Computed values

## surface step RhCl3* + AlCl2* → AlCl3* + RhCl2* on the Al/Rh-terminated (110) face of RhAl
optB88-vdW//rev-vdW-DF2 results
remark: this method puts whole depositions too far uphill
reaction energy for separately adsorbed reactants and products: -0.80 eV

## elemental silicon, Al(Si)-Au(Si), charge +1, spin 1/2, about Cs symmetry, nucleus: Si with 3 Si at 2.34 to 2.36 Å and 1 Al at 2.42 Å, 6.13 Å from the atom with the most spin
PBEsol on HSE06 geometries results
remark: the isotropic part lacks core polarization
isotropic hyperfine interaction with the ²⁹Si nucleus: -14.4 MHz
²⁹Si anisotropic hyperfine parameter b (with A∥ = a + 2b): -5.50 MHz